Calculated properties

| formula | space group | method | remark | energy of mixing ΔE$_{mix}$ (reference states: TiNbTe and TiTaTe, both in space group P4/nmm) [meV per atom] |
|---|---|---|---|---|
| Ti2TaNbTe2 | P4mm | vdW-DF-cx | doubtful: it includes the strain energy of another functional's geometry | 0.500 |